DFT results

Within r²SCAN, InGaTeO6 [P321] is found to have a magnetization M of 0.00 μB per atom.

the cesium palladium selenide Cs2Pd3Se4 [Fmmm] was studied in HSE, where its magnetization M equals 0.00 μB per atom.

the copper cadmium oxide Cu2CdO4 [I4_1/amd] was studied in r²SCAN+U, where its magnetization M equals 0.00 μB per atom.

the rubidium gallium arsenide Rb3Ga2As2 [R-3m] was studied in vdW-DF-cx, where its magnetization M equals 0.00 μB per atom.